Compound & Symmetry & Case & Theory & Remark & Result \\
\hline
alpha-quartz germanium dioxide & P3$_1$21 & H–vacancy complex (H$_\text{i}$–V$_\text{O}$), charge -1, atom: O with 2 Ge at 1.73 to 1.83 Å, 2.8 Å from the defect & PBEsol ΔSCF on r2SCAN geometries & such values missed their lab check & O 1s core-electron binding energy shift (ΔCEBE) relative to the pristine lattice -1.31 eV \\
AlGa$_7$As$_8$ & F$\bar{4}$3m & Ir incorporated on the Al sublattice (IrAl), chemically ordered alloy & r2SCAN with HSE06 band edges & spin-orbit coupling matters here, and is left out; less sure for a partly filled d or f shell; a charge may not be stable & (−/2−) double acceptor level above the valence band 1.48 eV; (−/2−) double acceptor level below the conduction band 0.00 eV \\
hydroxyl-terminated wurtzite ZnO(0001) with bridging OH at a surface density of 5.6 nm⁻² & - & surface O atom (bonded to H and 2 Zn; 0.2 Å above the adsorbate-free surface's top heavy atom) beside intact adsorbed EtSH, coverage = 0.92/nm2 & r2SCAN ΔSCF on r2SCAN+rVV10 geometries & its lab check passed, but had no case like this; the slab has an unscreened polarization field; the slab's own field lowers the top's lines by roughly 0.2 eV against the substrate's; at best metastable, as a reacted form is lower; a bond of the surface opens & O 1s binding energy (referenced to the vacuum level of the adsorbate-free surface, calibrated to one measured line) 534.32 eV; O 1s relative binding energy (substrate line set to zero) 1.04 eV; O 1s core-level shift excluding final-state screening, relative to the same line of the substrate 0.00 eV \\
coherently strained Al$_{0.25}$Ga$_{0.75}$N on GaN(0001) & - & Ga atom (bonded to 3 N at 1.91 to 1.93 Å and 1 O at 2.03 Å; bonded to the added O; 1.0 Å into the GaN from the interface at the Ga face (0001) of GaN) at an N vacancy with added O (charge +1; 1.6 Å into the GaN from the interface at the Ga face (0001) of GaN) in a stack & HSE06 ΔSCF & atoms' shifts narrowly missed their lab check; one small model of the interface; the alloy is an ordered stand-in & Ga 2p CLS vs. the same atom with the defect absent 0.93 eV \\
short-circuited MoN(0001)/Pca2_1-Hf$_{0.5}$Zr$_{0.5}$O$_2$(001)/MoN(0001) heterostructure with each electrode terminated by its Mo plane & - & monodomain ordered-alloy ferroelectric 8 cation layers thick, NiAs-type MoN constrained to its in-plane lattice, abrupt interfaces, polarization with respect to Fm-3m fluorite & RPBE on r2SCAN+rVV10 geometries & the same calculation in HSE06 missed its lab check; the electrode is strained by up to 8.1% & electron barrier Φ$_e$ at the interface with negative bound polarization charge 1.11 eV; n-type SBH (polarization into the interface) 2.03 eV; p-type SBH (polarization away from the interface) 3.06 eV; Schottky barrier for holes Φ$_{Bp}$ (P toward the contact) 2.13 eV \\
amorphous 2:1:1 indium-gallium-zinc oxide & - & Zn atom (bonded to 4 O; 3.51 Å from the defect) at an O vacancy holding one H (charge -1; as H on metal; the missing O was bonded to 1 In and 2 Ga; nearest metals Ga at 1.9 Å, Ga at 2.0 Å, In at 2.3 Å, In at 3.0 Å and Zn at 3.5 Å) & LAK on r2SCAN geometries & such values missed their lab check; a learned potential made the glass; it may ionize in a larger cell; metals trap two of the electrons, and in HSE06 such forms are almost never as stable as charge +1; the sign means little, as η is near 1 & C_Q(⁶⁷Zn) 22.7 MHz \\
O vacancy near the Al$_2$O$_3$/In-terminated InP(001) interface & - & 2.5 Å into the amorphous Al2O3 from interface 1, the upper cation-terminated (001) face of InP against Al2O3, at a site bonded to 3 Al & TASK & one site in one model; shallow levels aren't counted; includes a wider rearrangement of the stack; a lower structure may be missing & charge state stable throughout the band gap of InP 2 e \\
MgO & Fm-3m & B on Mg's site next to B on Mg's site, charge +2, atom: Mg with 6 O at 2.00 to 2.19 Å and 1 B at 2.41 Å, 2.4 Å from the defect & PBEsol ΔSCF on r2SCAN geometries & such values missed their lab check, which had only other elements; the frozen core may make Mg's shifts 10 to 20% too large & Mg 2p core-electron binding energy shift (ΔCEBE) relative to the pristine lattice 0.91 eV \\
dissociation of adsorbed Ti(CH$_3$)Cl$_3$ into adsorbed Ti(CH$_3$)Cl$_2$ and Cl on the Si-terminated (111) surface of C54-phase TiSi$_2$ with 8.8 preadsorbed Si atoms per nm² & - & 1.36 nm² surface supercell & harmonic transition-state theory on r2SCAN+rVV10//rev-vdW-DF2 & the same calculation in rev-vdW-DF2 missed its lab check on clean surfaces' barriers; may be too fast, as any rise to the separated fragments isn't counted & log10 of the forward rate constant in s⁻¹ at 200 °C 8.6; log10 of the forward rate constant in s⁻¹ at 300 °C 9.3; log10 of the forward rate constant in s⁻¹ at 400 °C 9.8; log10 of the reaction probability per gas-surface collision at 300 °C -3.5 \\
amorphous In-Ga-Zn oxide (In:Ga:Zn = 5:1:3) & - & O vacancy holding one H (charge 0; with one electron trapped on metals) & r²SCAN & not checked against measurements; a learned potential made the glass; such forms are almost never the stable ones; most sites may ionize in a larger cell; some sites aren't minima in HSE06; some sites ionize in HSE06 & square root of the second central moment of the full In, Ga and H EPR hyperfine pattern (mean over 5 sites) 292.3 mT; square root of the second central moment of the full In, Ga and H EPR hyperfine pattern, minimum over 5 sites 66.9 mT; square root of the second central moment of the full In, Ga and H EPR hyperfine pattern, maximum over 5 sites 531.6 mT; SD (1σ) of the rms width of the whole EPR hyperfine pattern (In, Ga and H nuclei, 5 sites) 173.3 mT \\
Ge(111), with one H on each top Ge atom & - & etch step (*Ge)2GeI2 + I2(g) → (*Ge)GeI3 + *GeI (I2 breaking the Ge-Ge back bond; once the site has reacted with 1 HI), 1.25 nm² cell & r2SCAN+rVV10 & a ligand bridges two atoms, which the equation doesn't show; other bonds change too & difference in zero-point vibrational energy between the product and the separated reactants -0.01 eV \\
α-tin monoxide & - & vacancy–F complex (VSn–FO), charge -1, atom: Sn with 3 O at 2.09 to 2.26 Å and 1 F at 2.34 Å, 2.3 Å from the defect & r2SCAN ΔSCF & such values missed their lab check, which had only other elements & Sn 3d core-electron binding energy shift (ΔCEBE) relative to the pristine lattice -0.15 eV; initial-state contribution to the Sn 3d core-level shift relative to the perfect crystal -0.18 eV; ΔE$_B$(Sn 3d) due to final-state effects (vs. the pristine host) 0.03 eV \\